Calculated properties

According to DFT (r2SCAN), layered hexagonal GaN co-doped with 12.5 cat% Li and 25 cat% Hf, held flat (relaxed lattice parameters and positions (zero stress), one Ga30Hf12Li6N48 SQS, no configurational averaging) (remark: not checked against measurements) has an E − Ewz of 154.6 meV per formula unit. According to r²SCAN+rVV10, In/Gd co-doped rocksalt AlN with 8.33% In and 8.33% Gd on the cation sites (relaxed lattice parameters and positions (zero stress), one Al40In4Gd4N48 SQS, no configurational averaging) (remark: this method missed its lab check) has an E − Ewz of 440.8 meV per formula unit. At the HSE06 on r²SCAN+rVV10 geometries level, Sn-substituted ZnO in the zinc blende structure, 2.08% of cation sites, charge-balanced by empty cation sites (2.08% of cation sites) (relaxed lattice parameters and positions (zero stress), one Zn46SnO48 SQS, no configurational averaging) (remark: not checked against measurements) shows an E − Ewz of 32.5 meV per formula unit. At the DFT (r2SCAN) level, layered hexagonal Al0.67Sc0.33N co-doped with 4.17 cat% Mg and 4.17 cat% Ti, held flat (relaxed lattice parameters and positions (zero stress), one Al28Sc16Ti2Mg2N48 SQS, no configurational averaging) (remark: not checked against measurements) shows an E − Ewz of 51.8 meV per formula unit. At the DFT-PBEsol level, Mg/Ge co-doped rocksalt GaN with 12.5% Mg and 12.5% Ge on the cation sites (relaxed lattice parameters and positions (zero stress), one Ga36Mg6Ge6N48 SQS, no configurational averaging) (remark: the same calculation in r2SCAN+rVV10 missed its lab check) shows an E − Ewz of 662.7 meV per formula unit. At the r²SCAN+rVV10 level, rock salt GaN with Ca on 33.3% of the cation sites and Nb on 16.7% of the cation sites (stress-free, one quasi-random Ga24Ca16Nb8N48 cell) (remark: this method missed its lab check) shows an E − Ewz of 105.9 meV per formula unit. At the DFT-PBEsol level, (Ca, O)-codoped Al0.75Sc0.25N in the layered hexagonal structure (buckling fixed at zero, 2.08% cation and 2.08% anion substitution, respectively) (relaxed lattice parameters and positions (zero stress), one Al35Sc12CaN47O SQS, no configurational averaging) (remark: not checked against measurements) shows an E − Ewz of 82.8 meV per formula unit. According to DFT (r2SCAN), Li/Si co-doped rocksalt AlN with 4.17% Li and 8.33% Si on the cation sites (relaxed lattice parameters and positions (zero stress), one Al42Si4Li2N48 SQS, no configurational averaging) (remark: the same calculation in r2SCAN+rVV10 missed its lab check) has an E − Ewz of 371.4 meV per formula unit. At the DFT-PBEsol level, layered hexagonal Al0.67Sc0.33N co-doped with 8.33 cat% Mg and 8.33 cat% Si, held flat (relaxed lattice parameters and positions (zero stress), one Al24Sc16Si4Mg4N48 SQS, no configurational averaging) (remark: not checked against measurements) shows an E − Ewz of 51.8 meV per formula unit. At the DFT (LDA) level, layered hexagonal AlN co-doped with 4.17 cat% Sr and 4.17 cat% Ge, held flat (relaxed lattice parameters and positions (zero stress), one Al44Sr2Ge2N48 SQS, no configurational averaging) (remark: not checked against measurements) shows an E − Ewz of 239.2 meV per formula unit. At the HSE06 on r²SCAN+rVV10 geometries level, beryllium and titanium co-doped zinc blende GaN, 12.5 at.% Be and 12.5 at.% Ti on the cation sublattice (relaxed lattice parameters and positions (zero stress), one Ga36Be6Ti6N48 SQS, no configurational averaging) (remark: not checked against measurements) shows an E − Ewz of 2.2 meV per formula unit. At the r²SCAN+rVV10 level, Sr/Ge co-doped rocksalt GaN with 4.17% Sr and 4.17% Ge on the cation sites (relaxed lattice parameters and positions (zero stress), one Ga44Sr2Ge2N48 SQS, no configurational averaging) (remark: this method missed its lab check) shows an E − Ewz of 837.5 meV per formula unit. At the r²SCAN+rVV10 level, rs-Al0.67Sc0.33N doped with 4.17 cation% Zn and 4.17 anion% O (relaxed lattice parameters and positions (zero stress), one Al30Sc16Zn2N46O2 SQS, no configurational averaging) (remark: this method missed its lab check) shows an E − Ewz of 119.2 meV per formula unit. According to DFT-PBEsol, layered hexagonal Al0.67Sc0.33N co-doped with 2.08 cat% Ca and 2.08 cat% Ti, held flat (relaxed lattice parameters and positions (zero stress), one Al30Sc16TiCaN48 SQS, no configurational averaging) (remark: not checked against measurements) has an E − Ewz of 33.4 meV per formula unit. According to HSE06 on r²SCAN+rVV10 geometries, rs-Zn0.67Mg0.33O with 12.5% Sc and 6.25% charge-compensating vacancies on the cation sites (relaxed lattice parameters and positions (zero stress), one Zn23Mg16Sc6O48 SQS, no configurational averaging) (remark: the same calculation in r2SCAN+rVV10 missed its lab check) has an E − Ewz of -55.0 meV per formula unit. According to DFT (r2SCAN), Mg-doped rocksalt GaN with 18.8% cation substitution and charge-compensating vacancies on 6.25% of the nitrogen sites (relaxed lattice parameters and positions (zero stress), one Ga39Mg9N45 SQS, no configurational averaging) (remark: the same calculation in r2SCAN+rVV10 missed its lab check) has an E − Ewz of 488.6 meV per formula unit. At the HSE06 on r²SCAN+rVV10 geometries level, Li/Ta co-doped rocksalt AlN with 8.33% Li and 8.33% Ta on the cation sites (relaxed lattice parameters and positions (zero stress), one Al40Li4Ta4N48 SQS, no configurational averaging) (remark: the same calculation in r2SCAN+rVV10 missed its lab check) shows an E − Ewz of 93.6 meV per formula unit. According to HSE06 on r²SCAN+rVV10 geometries, rock salt ZnO with Li on 8.33% of the cation sites and B on 8.33% of the cation sites (stress-free, one quasi-random Zn40Li4B4O48 cell) (remark: the same calculation in r2SCAN+rVV10 missed its lab check) has an E − Ewz of 221.1 meV per formula unit. According to DFT-PBEsol, layered hexagonal (held flat) Zn0.67Mg0.33O with Ga on 4.17% of the cation sites and compensating vacancies on 2.08% of the cation sites (stress-free, one quasi-random Zn29Mg16Ga2O48 cell) (remark: not checked against measurements) has an E − Ewz of 38.4 meV per formula unit. According to HSE06 on r²SCAN+rVV10 geometries, layered hexagonal Al0.67Sc0.33N co-doped with 2.08 cat% Zn and 2.08 cat% Hf, held flat (relaxed lattice parameters and positions (zero stress), one Al30Sc16HfZnN48 SQS, no configurational averaging) (remark: not checked against measurements) has an E − Ewz of 66.2 meV per formula unit. According to HSE06 on r²SCAN+rVV10 geometries, Sr/Sn co-doped rocksalt AlN with 8.33% Sr and 8.33% Sn on the cation sites (relaxed lattice parameters and positions (zero stress), one Al40Sr4Sn4N48 SQS, no configurational averaging) (remark: the same calculation in r2SCAN+rVV10 missed its lab check) has an E − Ewz of 439.4 meV per formula unit. At the HSE06 on r²SCAN+rVV10 geometries level, layered hexagonal AlN co-doped with 16.7 cat% Be and 16.7 cat% Si, held flat (relaxed lattice parameters and positions (zero stress), one Al32Be8Si8N48 SQS, no configurational averaging) (remark: not checked against measurements) shows an E − Ewz of 302.9 meV per formula unit. According to DFT (LDA), NaCl-type Al0.75Sc0.25N containing compensating cation vacancies on 2.08% of the cation sites and compensating N vacancies on 2.08% of the N sites (relaxed lattice parameters and positions (zero stress), one Al35Sc12N47 SQS, no configurational averaging) (remark: the same calculation in r2SCAN+rVV10 missed its lab check) has an E − Ewz of 20.4 meV per formula unit. At the HSE06 on r²SCAN+rVV10 geometries level, sodium and yttrium co-doped zinc blende ZnO, 8.33 at.% Na and 8.33 at.% Y on the cation sublattice (relaxed lattice parameters and positions (zero stress), one Zn40Na4Y4O48 SQS, no configurational averaging) (remark: not checked against measurements) shows an E − Ewz of 25.1 meV per formula unit.